Crystal & Space group & Functional & Elastic constant C33 [GPa] & Elastic constant C44 [GPa] & Poisson's ratio (Hill average) & Longitudinal speed of sound in a polycrystal [km/s] & Transverse speed of sound in a polycrystal [km/s] & Elastic Debye temperature [K] \\
\hline
MgIn2P2 & P63/mmc & DFT-PBEsol & 127.0 & 25.05 & 0.274 & 4.750 & 2.653 & 311.8 \\